Simulation summary

formula & space group & functional & highest phonon frequency ω$_{max}$ [1/cm] & highest Γ-point LO phonon wavenumber [1/cm] & centroid of the phonon DOS [1/cm] & Debye temperature from the mean phonon frequency [K] & largest phonon DOS gap [1/cm] & zero-point vibrational energy [meV per atom] \\
\hline
SrTb$_{2}$S$_{4}$ & Pnma, no. 62 & DFT (r2SCAN) & 351 & 351 & 174 & 333 & 21 & 32.3 \\